| formula | symmetry | system | method | remark | E_surf [J/m²] |
|---|---|---|---|---|---|
| Nb2Co3Ag | Ama2 | (010) surface, 12.4 Å film | PET-OMat-S (machine-learned potential) | - | 1.9 |
| Ti2CrRh | P4/mmm | (110) surface, 8.5 Å film | r²SCAN | - | 2.1 |
| Hf3Au5 (110) surface | P4/mmm, tetragonal | film 7.4 angstroms in thickness | r²SCAN+rVV10 | doubtful: it includes the strain energy of another functional's geometry | 1.7 |
| MgAg3ZnGa | P21/m | (001) surface, 8.9 Å film | GGA-PBEsol | - | 0.8 |
| Nb3Al2 (100) surface | P4/mbm, tetragonal | film 10.4 angstroms in thickness | r²SCAN | - | 2.6 |
| CdHgZnSe3 (010) surface | Cm, monoclinic | film 8.4 angstroms in thickness | optB86b-vdW | doubtful: it includes the strain energy of another functional's geometry | 0.4 |
| Ir3Zn7 (100) surface | C2/m, monoclinic | film 13.3 angstroms in thickness | BEEF-vdW | doubtful: it includes the strain energy of another functional's geometry | 1.6 |
| CaCoTeO5 (010) surface | C2/c, monoclinic | film 9.2 angstroms in thickness | PET-OMat-S (machine-learned potential) | - | 1.5 |
| Mo2VO6 | P42/mnm | (001) surface, 16.6 Å film | GGA-PBEsol | - | 1.5 |
| Rh2In2Sn (100) surface | P4/mbm, tetragonal | film 10.6 angstroms in thickness | r²SCAN+SOC | doubtful: it includes the strain energy of another functional's geometry | 1.2 |
| MnRhP | Pnma | (010) surface, 7.2 Å film | r²SCAN | - | 1.7 |
| Ti4AuC2Sb (11-20) surface | P-6m2, hexagonal | film 4.7 angstroms in thickness | HSE | doubtful: it includes the strain energy of another functional's geometry | 2.0 |
| Ti2TaMo3 (11-20) surface | P3m1, trigonal | film 4.5 angstroms in thickness | EAM (force field) | - | 1.9 |
| Fe4Pt2Pd3 (001) surface | C2/m, monoclinic | film 15.3 angstroms in thickness | HSE | doubtful: it includes the strain energy of another functional's geometry | 1.6 |
| HfFeP (100) surface | Pnma, orthorhombic | film 15.5 angstroms in thickness | r²SCAN+SOC | doubtful: it includes the strain energy of another functional's geometry | 2.5 |
| FeCoNi2 (10-10) surface | P-3m1, trigonal | film 8.5 angstroms in thickness | HSE | doubtful: it includes the strain energy of another functional's geometry | 1.4 |
| FeCoZn (110) surface | I4mm, tetragonal | film 10.1 angstroms in thickness | PET-OMat-S (machine-learned potential) | - | 1.7 |
| Ni3Cu2 (10-11) surface | R-3m, rhombohedral | film 6.4 angstroms in thickness | EAM (force field) | - | 2.9 |
| ordered IrIn0.2Ga0.8 (110) surface | P4/mmm, tetragonal | film 6.3 angstroms in thickness | HSE | doubtful: it includes the strain energy of another functional's geometry | 1.7 |
| Ti3TaW4 | Cmm2 | (100) surface, 7.9 Å film | PET-OMAD-S (machine-learned potential) | - | 2.9 |
| CsInBiH | P3m1 | (11-20) surface, 9.5 Å film | WC | doubtful: it includes the strain energy of another functional's geometry | 0.3 |
| BPSe4 | I-4 | (100) surface, 11.2 Å film | r²SCAN+rVV10 | doubtful: it includes the strain energy of another functional's geometry | 0.5 |
| LiRuO3 (11-20) surface | R3c, rhombohedral | film 5.0 angstroms in thickness | MACE-MPA-0 (machine-learned potential) | - | 0.9 |
| CaAuP (11-20) surface | P63/mmc, hexagonal | film 4.2 angstroms in thickness | AM05 | doubtful: it includes the strain energy of another functional's geometry | 1.1 |